{"compound": "MoO9W2", "space_group": "Cmmm, #65", "system": "-2% uniaxial deformation along [010]", "method": "DFT-PBEsol", "longest distance from O to its first shell of neighbours [Å]": 1.915, "mean transverse strain [%]": 0.281}
{"compound": "HfO8TiZr2", "space_group": "P-42m, #111", "system": "under uniaxial strain of +3% in the [001] direction, other dimensions fixed", "method": "DFT-PBEsol", "mean electron mass [m_e]": 2.37}